Calculated properties

CoIr (I4_1/amd, tetragonal); r²SCAN; bulk modulus K 266 GPa
SmFe2B6 (Immm, orthorhombic); r²SCAN; bulk modulus K 208 GPa
Mg2Ga2SeS4 (P3m1, trigonal); r2SCAN+rVV10; bulk modulus K 45 GPa
Ba2TiO4 (I4/mmm); r²SCAN; bulk modulus K 114 GPa